DFT results

cubic In2O3, oxygen-vacancy-assisted migration of oxygen-site sulfur, path: the lowest for long-range travel, charge +2
functional: DFT (PBEsol)
remark: a rival form or path lies close; not checked against measurements
lowest principal value of the migration dipole tensor, P_saddle − ⟨P_ground⟩ with the ground state averaged over its orientations (positive when it dilates the lattice): 2.6 eV
intermediate principal component of the activation elastic dipole, saddle point minus orientation-averaged ground state (positive if it expands the crystal): 6.8 eV
max. principal value of the migration dipole tensor, transition state minus orientational average of the ground state (> 0 for expansion): 15.4 eV

Ta (space group Im-3m), Al migration by the vacancy mechanism, path: the lowest for long-range travel, on Ta's site, paired with a vacancy of Ta
functional: DFT (r2SCAN)
remark: a rival form or path lies close; the same calculation in PBEsol missed its lab check
lowest principal value of the migration dipole tensor, P_saddle − ⟨P_ground⟩ with the ground state averaged over its orientations (positive when it dilates the lattice): -2.9 eV
intermediate principal component of the activation elastic dipole, saddle point minus orientation-averaged ground state (positive if it expands the crystal): 1.9 eV
max. principal value of the migration dipole tensor, transition state minus orientational average of the ground state (> 0 for expansion): 2.2 eV

theta-Al2O3 (space group C2/m), H migration by the interstitial mechanism, path: the lowest for long-range travel along one line, charge +1
functional: DFT (PBEsol)
remark: not checked against measurements
lowest principal value of the migration dipole tensor, P_saddle − ⟨P_ground⟩ with the ground state averaged over its orientations (positive when it dilates the lattice): -5.8 eV
intermediate principal component of the activation elastic dipole, saddle point minus orientation-averaged ground state (positive if it expands the crystal): -0.5 eV
max. principal value of the migration dipole tensor, transition state minus orientational average of the ground state (> 0 for expansion): 0.8 eV

MnP-type NiSi, helium hopping between interstitial positions, path: the lowest for long-range travel along one line
functional: RPBE
remark: not checked against measurements
lowest principal value of the migration dipole tensor, P_saddle − ⟨P_ground⟩ with the ground state averaged over its orientations (positive when it dilates the lattice): 2.3 eV
intermediate principal component of the activation elastic dipole, saddle point minus orientation-averaged ground state (positive if it expands the crystal): 4.0 eV
max. principal value of the migration dipole tensor, transition state minus orientational average of the ground state (> 0 for expansion): 6.3 eV

cubic C (space group #227), carbon-vacancy-assisted migration of carbon-site nitrogen, path: the lowest for long-range travel, charge 0
functional: hybrid DFT (HSE06)
remark: the same calculation in r2SCAN missed its lab check
lowest principal value of the migration dipole tensor, P_saddle − ⟨P_ground⟩ with the ground state averaged over its orientations (positive when it dilates the lattice): -34.2 eV
intermediate principal component of the activation elastic dipole, saddle point minus orientation-averaged ground state (positive if it expands the crystal): 2.6 eV
max. principal value of the migration dipole tensor, transition state minus orientational average of the ground state (> 0 for expansion): 12.3 eV

4H-SiC (space group P63mc), Ga migration by the interstitial mechanism, path: the lowest for long-range travel within one plane, charge +1
functional: DFT (r2SCAN)
remark: a rival form or path lies close; not checked against measurements
lowest principal value of the migration dipole tensor, P_saddle − ⟨P_ground⟩ with the ground state averaged over its orientations (positive when it dilates the lattice): -0.9 eV
intermediate principal component of the activation elastic dipole, saddle point minus orientation-averaged ground state (positive if it expands the crystal): 1.7 eV
max. principal value of the migration dipole tensor, transition state minus orientational average of the ground state (> 0 for expansion): 8.2 eV

rhombohedral perovskite LaAlO3, copper hopping between interstitial positions, path: the lowest for long-range travel, charge +1
functional: DFT (PBEsol)
remark: rough, as the host's stress is far from linear; a rival form or path lies close; an unconfirmed saddle; not checked against measurements
lowest principal value of the migration dipole tensor, P_saddle − ⟨P_ground⟩ with the ground state averaged over its orientations (positive when it dilates the lattice): 0.0 eV
intermediate principal component of the activation elastic dipole, saddle point minus orientation-averaged ground state (positive if it expands the crystal): 2.6 eV
max. principal value of the migration dipole tensor, transition state minus orientational average of the ground state (> 0 for expansion): 10.4 eV

zincite (ZnO), zinc-vacancy-assisted migration of zinc-site gallium, path: the lowest for long-range travel within one plane, charge -1
functional: DFT (PBEsol)
remark: a rival form or path lies close; not checked against measurements
lowest principal value of the migration dipole tensor, P_saddle − ⟨P_ground⟩ with the ground state averaged over its orientations (positive when it dilates the lattice): -10.2 eV
intermediate principal component of the activation elastic dipole, saddle point minus orientation-averaged ground state (positive if it expands the crystal): -4.3 eV
max. principal value of the migration dipole tensor, transition state minus orientational average of the ground state (> 0 for expansion): -1.1 eV

alpha-GaN, gallium-vacancy-assisted migration of gallium-site lanthanum, path: the lowest for long-range travel within one plane, charge -3
functional: DFT (r2SCAN)
remark: a rival form or path lies close; not checked against measurements
lowest principal value of the migration dipole tensor, P_saddle − ⟨P_ground⟩ with the ground state averaged over its orientations (positive when it dilates the lattice): -4.4 eV
intermediate principal component of the activation elastic dipole, saddle point minus orientation-averaged ground state (positive if it expands the crystal): 1.5 eV
max. principal value of the migration dipole tensor, transition state minus orientational average of the ground state (> 0 for expansion): 12.5 eV

monoclinic HfO2, titanium hopping between interstitial positions, path: the lowest for long-range travel along one line, charge +4
functional: DFT (PBEsol)
remark: a rival form or path lies close; not checked against measurements
lowest principal value of the migration dipole tensor, P_saddle − ⟨P_ground⟩ with the ground state averaged over its orientations (positive when it dilates the lattice): 1.6 eV
intermediate principal component of the activation elastic dipole, saddle point minus orientation-averaged ground state (positive if it expands the crystal): 6.8 eV
max. principal value of the migration dipole tensor, transition state minus orientational average of the ground state (> 0 for expansion): 19.3 eV

wurtzite AlN, nitrogen-vacancy-assisted migration of nitrogen-site sulfur, path: the lowest for long-range travel within one plane, charge +2
functional: DD-r2SCAN
remark: the pair may not be bound; a rival form or path lies close; not checked against measurements
lowest principal value of the migration dipole tensor, P_saddle − ⟨P_ground⟩ with the ground state averaged over its orientations (positive when it dilates the lattice): -6.2 eV
intermediate principal component of the activation elastic dipole, saddle point minus orientation-averaged ground state (positive if it expands the crystal): 2.7 eV
max. principal value of the migration dipole tensor, transition state minus orientational average of the ground state (> 0 for expansion): 13.3 eV

anatase TiO2 (space group I41/amd), Si migration by the interstitial mechanism, path: the lowest for long-range travel, charge +4
functional: hybrid DFT (HSE06)
remark: not checked against measurements
lowest principal value of the migration dipole tensor, P_saddle − ⟨P_ground⟩ with the ground state averaged over its orientations (positive when it dilates the lattice): -4.5 eV
intermediate principal component of the activation elastic dipole, saddle point minus orientation-averaged ground state (positive if it expands the crystal): -2.4 eV
max. principal value of the migration dipole tensor, transition state minus orientational average of the ground state (> 0 for expansion): -0.2 eV

β-Ga2O3 (space group #12), oxygen-vacancy-assisted migration of oxygen-site nitrogen, path: the lowest for long-range travel along one line, charge +1
functional: DFT (PBEsol)
remark: a rival form or path lies close; not checked against measurements
lowest principal value of the migration dipole tensor, P_saddle − ⟨P_ground⟩ with the ground state averaged over its orientations (positive when it dilates the lattice): -4.2 eV
intermediate principal component of the activation elastic dipole, saddle point minus orientation-averaged ground state (positive if it expands the crystal): -0.9 eV
max. principal value of the migration dipole tensor, transition state minus orientational average of the ground state (> 0 for expansion): 2.4 eV

quartz (SiO2) (space group #154), chromium hopping between interstitial positions, path: the lowest for long-range travel along one line, charge 0
functional: hybrid DFT (HSE06)
remark: a rival form or path lies close; the supercell may bias an open shell's anisotropy; not checked against measurements
lowest principal value of the migration dipole tensor, P_saddle − ⟨P_ground⟩ with the ground state averaged over its orientations (positive when it dilates the lattice): -9.0 eV
intermediate principal component of the activation elastic dipole, saddle point minus orientation-averaged ground state (positive if it expands the crystal): -0.2 eV
max. principal value of the migration dipole tensor, transition state minus orientational average of the ground state (> 0 for expansion): 0.9 eV

cubic BAs (space group #216), nitrogen hopping between interstitial positions, path: the lowest for long-range travel, charge -1
functional: DFT (PBEsol)
remark: a rival form or path lies close; not checked against measurements
lowest principal value of the migration dipole tensor, P_saddle − ⟨P_ground⟩ with the ground state averaged over its orientations (positive when it dilates the lattice): -8.8 eV
intermediate principal component of the activation elastic dipole, saddle point minus orientation-averaged ground state (positive if it expands the crystal): -0.4 eV
max. principal value of the migration dipole tensor, transition state minus orientational average of the ground state (> 0 for expansion): 11.6 eV

monoclinic InGaZnO4 (space group #10), magnesium hopping between interstitial positions, with its cations ordered, path: the lowest for long-range travel along one line, charge +2
functional: DFT (r2SCAN)
remark: not checked against measurements
lowest principal value of the migration dipole tensor, P_saddle − ⟨P_ground⟩ with the ground state averaged over its orientations (positive when it dilates the lattice): -7.0 eV
intermediate principal component of the activation elastic dipole, saddle point minus orientation-averaged ground state (positive if it expands the crystal): -0.5 eV
max. principal value of the migration dipole tensor, transition state minus orientational average of the ground state (> 0 for expansion): 5.7 eV

zinc-blende GaAs (space group F-43m), Zn migration by the interstitial mechanism, path: the lowest for long-range travel, charge +2
functional: hybrid DFT (HSE06)
remark: the same calculation in r2SCAN missed its lab check
lowest principal value of the migration dipole tensor, P_saddle − ⟨P_ground⟩ with the ground state averaged over its orientations (positive when it dilates the lattice): -1.3 eV
intermediate principal component of the activation elastic dipole, saddle point minus orientation-averaged ground state (positive if it expands the crystal): 0.5 eV
max. principal value of the migration dipole tensor, transition state minus orientational average of the ground state (> 0 for expansion): 0.5 eV

fluorite-type CoSi2 (space group Fm-3m), As migration by the vacancy mechanism, path: the lowest for long-range travel, on Si's site, paired with a vacancy of Si
functional: DFT (r2SCAN)
remark: a rival form or path lies close; not checked against measurements
lowest principal value of the migration dipole tensor, P_saddle − ⟨P_ground⟩ with the ground state averaged over its orientations (positive when it dilates the lattice): -3.4 eV
intermediate principal component of the activation elastic dipole, saddle point minus orientation-averaged ground state (positive if it expands the crystal): -3.0 eV
max. principal value of the migration dipole tensor, transition state minus orientational average of the ground state (> 0 for expansion): 17.6 eV

CuAu-I ordered In0.5Ga0.5As (space group #115), germanium hopping between interstitial positions, an ordered alloy, path: the lowest for long-range travel within one plane, charge +2
functional: hybrid DFT (HSE06)
remark: a rival form or path lies close; not checked against measurements
lowest principal value of the migration dipole tensor, P_saddle − ⟨P_ground⟩ with the ground state averaged over its orientations (positive when it dilates the lattice): -4.4 eV
intermediate principal component of the activation elastic dipole, saddle point minus orientation-averaged ground state (positive if it expands the crystal): -1.2 eV
max. principal value of the migration dipole tensor, transition state minus orientational average of the ground state (> 0 for expansion): 9.2 eV

cubic MgO (space group #225), gallium hopping between interstitial positions, path: the lowest for long-range travel, charge +3
functional: hybrid DFT (HSE06)
remark: a rival form or path lies close; not checked against measurements
lowest principal value of the migration dipole tensor, P_saddle − ⟨P_ground⟩ with the ground state averaged over its orientations (positive when it dilates the lattice): -18.4 eV
intermediate principal component of the activation elastic dipole, saddle point minus orientation-averaged ground state (positive if it expands the crystal): 9.5 eV
max. principal value of the migration dipole tensor, transition state minus orientational average of the ground state (> 0 for expansion): 10.9 eV

beta-Si3N4, beryllium hopping between interstitial positions, path: the lowest for long-range travel along one line, charge +2
functional: DFT (r2SCAN)
remark: a rival form or path lies close; not checked against measurements
lowest principal value of the migration dipole tensor, P_saddle − ⟨P_ground⟩ with the ground state averaged over its orientations (positive when it dilates the lattice): -9.3 eV
intermediate principal component of the activation elastic dipole, saddle point minus orientation-averaged ground state (positive if it expands the crystal): -8.7 eV
max. principal value of the migration dipole tensor, transition state minus orientational average of the ground state (> 0 for expansion): 0.1 eV

zinc-blende Si0.5Ge0.5, fluorine hopping between interstitial positions, an ordered alloy, path: the lowest for long-range travel, charge -1
functional: DFT (PBEsol)
remark: not checked against measurements
lowest principal value of the migration dipole tensor, P_saddle − ⟨P_ground⟩ with the ground state averaged over its orientations (positive when it dilates the lattice): -5.9 eV
intermediate principal component of the activation elastic dipole, saddle point minus orientation-averaged ground state (positive if it expands the crystal): -0.2 eV
max. principal value of the migration dipole tensor, transition state minus orientational average of the ground state (> 0 for expansion): 7.9 eV

face-centered cubic Ir, iridium-vacancy-assisted migration of iridium-site ruthenium, path: the lowest for long-range travel
functional: DFT (r2SCAN)
remark: a rival form or path lies close; the same calculation in PBEsol missed its lab check
lowest principal value of the migration dipole tensor, P_saddle − ⟨P_ground⟩ with the ground state averaged over its orientations (positive when it dilates the lattice): 3.1 eV
intermediate principal component of the activation elastic dipole, saddle point minus orientation-averaged ground state (positive if it expands the crystal): 5.7 eV
max. principal value of the migration dipole tensor, transition state minus orientational average of the ground state (> 0 for expansion): 21.0 eV

ZB InP, chlorine hopping between interstitial positions, path: the lowest for long-range travel, charge +1
functional: hybrid DFT (HSE06)
remark: the same calculation in r2SCAN missed its lab check
lowest principal value of the migration dipole tensor, P_saddle − ⟨P_ground⟩ with the ground state averaged over its orientations (positive when it dilates the lattice): -2.0 eV
intermediate principal component of the activation elastic dipole, saddle point minus orientation-averaged ground state (positive if it expands the crystal): 2.4 eV
max. principal value of the migration dipole tensor, transition state minus orientational average of the ground state (> 0 for expansion): 3.5 eV

monoclinic ZrO2 (space group P21/c), Ga migration by the interstitial mechanism, path: the lowest for long-range travel within one plane, charge +3
functional: DFT (r2SCAN)
remark: a rival form or path lies close; not checked against measurements
lowest principal value of the migration dipole tensor, P_saddle − ⟨P_ground⟩ with the ground state averaged over its orientations (positive when it dilates the lattice): -8.8 eV
intermediate principal component of the activation elastic dipole, saddle point minus orientation-averaged ground state (positive if it expands the crystal): 15.0 eV
max. principal value of the migration dipole tensor, transition state minus orientational average of the ground state (> 0 for expansion): 19.7 eV

diamond cubic Si, titanium hopping between interstitial positions, path: the lowest for long-range travel, charge 0
functional: DFT (PBEsol)
remark: an unconfirmed saddle; the same calculation in r2SCAN missed its lab check
lowest principal value of the migration dipole tensor, P_saddle − ⟨P_ground⟩ with the ground state averaged over its orientations (positive when it dilates the lattice): 0.2 eV
intermediate principal component of the activation elastic dipole, saddle point minus orientation-averaged ground state (positive if it expands the crystal): 3.8 eV
max. principal value of the migration dipole tensor, transition state minus orientational average of the ground state (> 0 for expansion): 13.9 eV

cubic NiSi2 (space group #225), silicon-vacancy-assisted migration of silicon-site germanium, path: the lowest for long-range travel
functional: DFT (PBEsol)
remark: not checked against measurements
lowest principal value of the migration dipole tensor, P_saddle − ⟨P_ground⟩ with the ground state averaged over its orientations (positive when it dilates the lattice): 0.9 eV
intermediate principal component of the activation elastic dipole, saddle point minus orientation-averaged ground state (positive if it expands the crystal): 1.9 eV
max. principal value of the migration dipole tensor, transition state minus orientational average of the ground state (> 0 for expansion): 4.4 eV

alpha-quartz GeO2, hydrogen hopping between interstitial positions, path: the lowest for long-range travel, charge +1
functional: hybrid DFT (HSE06)
remark: a rival form or path lies close; not checked against measurements
lowest principal value of the migration dipole tensor, P_saddle − ⟨P_ground⟩ with the ground state averaged over its orientations (positive when it dilates the lattice): -4.4 eV
intermediate principal component of the activation elastic dipole, saddle point minus orientation-averaged ground state (positive if it expands the crystal): -1.5 eV
max. principal value of the migration dipole tensor, transition state minus orientational average of the ground state (> 0 for expansion): 1.4 eV

hcp Ru, ruthenium-vacancy-assisted migration of ruthenium-site indium, path: the lowest for long-range travel
functional: DFT (PBEsol)
remark: a rival form or path lies close; this method missed its lab check
lowest principal value of the migration dipole tensor, P_saddle − ⟨P_ground⟩ with the ground state averaged over its orientations (positive when it dilates the lattice): -0.1 eV
intermediate principal component of the activation elastic dipole, saddle point minus orientation-averaged ground state (positive if it expands the crystal): 1.5 eV
max. principal value of the migration dipole tensor, transition state minus orientational average of the ground state (> 0 for expansion): 15.4 eV